First-principles data

* K3AgMgCl6 [R-3m]: r2SCAN+rVV10 density of states effective mass for electrons 0.46 m_e, Nc at 300 K 7.9e+18 cm^-3, energy of the next conduction band above the lowest one 2.13 eV, hole effective mass mp* 10 m_e, valence band DOS mass 24 m_e, effective density of states for holes at T = 300 K 2.9e+21 cm^-3